Computed values

Task: estimate the RPBE//rev-vdW-DF2 result for the splitting of surface-bound CHNH into surface-bound HCN and one hydrogen adatom on the silicon/titanium-terminated (131) face of C54 TiSi<sub>2</sub> (a-axis shortest, c-axis longest) (remark: not checked against measurements; the surface itself rearranges).
Answer: ΔE of reaction with adsorbates at infinite separation 0.44 eV

Task: estimate the r2SCAN-D4//ωB97X-D3(BJ) result for the gas-phase dissociative ionization e⁻ + ZrCl3(dmp) → ZrCl3⁺ + dmp + 2 e⁻ (dmp: 3-dimethylaminopropyl) (remark: not checked against measurements).
Answer: reaction threshold energy from thermochemistry at 0 K 11.28 eV